MoGeO2 in R-3m | HSE | bulk modulus B0 163 GPa
Al5AsSb4 in Imm2 | r²SCAN | calculated electronic band gap 1.29 eV